r2SCAN+D4 predicts that Al7SbC32N16H32Br24 (C2) has a crystallographic density D_x of 2.71 g/cm3 and an energy above the convex hull of competing phases of 208 meV atom⁻¹.
r2SCAN predicts that orthorhombic Ca₂NiPtP₂ (Pmc2₁) has a crystallographic density D_x of 5.81 g/cm3, a cohesive energy E_c of 4.70 eV per atom and an electronic DOS g(E_F) of 0.438 per eV per atom.
r2SCAN predicts that rhombohedral ordered K₀.₅Na₀.₅BiTi₂O₆ (R3) has a crystallographic density D_x of 5.96 g/cm3, an energy above the convex hull of competing phases of 30 meV atom⁻¹ and a cohesive energy E_c of 5.59 eV per atom.
r2SCAN gives Pd2ZrIn (Fm-3m) (no spin) a crystallographic density D_x of 9.75 g/cm3, a cohesive energy E_c of 4.82 eV per atom and an electronic DOS g(E_F) of 0.656 per eV per atom.
PBEsol gives pyrochlore Bi₂Os₂O₇ a crystallographic density D_x of 10.99 g/cm3, an energy above the convex hull of competing phases of 59 meV atom⁻¹ and an electronic DOS g(E_F) of 0.24 per eV per atom.
r2SCAN predicts that trigonal ZrAl₄C₄ (P3̄m1) has a crystallographic density D_x of 3.86 g/cm3, an energy above the convex hull of competing phases of 18 meV atom⁻¹, a cohesive energy E_c of 6.01 eV per atom and an electronic DOS g(E_F) of 0.14 per eV per atom.
r2SCAN gives tetragonal Sc₂ZnGa₅ (P4/mmm) a crystallographic density D_x of 6.30 g/cm3, an energy above the convex hull of competing phases of -6 meV atom⁻¹, a cohesive energy E_c of 3.48 eV per atom and an electronic DOS g(E_F) of 0.30 per eV per atom.
r2SCAN+rVV10 predicts that tetragonal CsYS₄ (P4/nbm) has a crystallographic density D_x of 3.84 g/cm3, an energy above the convex hull of competing phases of 2 meV atom⁻¹ and a cohesive energy E_c of 4.38 eV per atom.
r2SCAN gives orthorhombic MoAl₂ (Fddd) a crystallographic density D_x of 5.47 g/cm3, an energy above the convex hull of competing phases of 147 meV atom⁻¹, a cohesive energy E_c of 4.48 eV per atom and an electronic DOS g(E_F) of 0.44 per eV per atom.
Measurements on Cu2SiTe3 (cubic) find a density of 5.47 g/cm³ (possibly tetragonal). r2SCAN+rVV10 gives monoclinic Cu₂SiTe₃ (Cc) a crystallographic density D_x of 5.80 g/cm3, an energy above the convex hull of competing phases of 21 meV atom⁻¹ and a cohesive energy E_c of 3.51 eV per atom.
r2SCAN+rVV10 gives monoclinic HgAu₂SiTeS₃ (Cm) a crystallographic density D_x of 7.35 g/cm3, an energy above the convex hull of competing phases of 179 meV atom⁻¹ and a cohesive energy E_c of 3.30 eV per atom.
r2SCAN predicts that orthorhombic DyCu₅Ga₇ (Imm2) has a crystallographic density D_x of 8.42 g/cm3, an energy above the convex hull of competing phases of 20 meV atom⁻¹ and an electronic DOS g(E_F) of 0.23 per eV per atom.